DFT results

LiBiO3 (R-3c), -3% biaxial strain in the (0001) plane by PBEsol → strain normal to the (0001) plane 3.001 %
LaRu2Ge2 (I4/mmm) by WC → density of states within about 0.2 eV of the Fermi level 0.464 states/eV per atom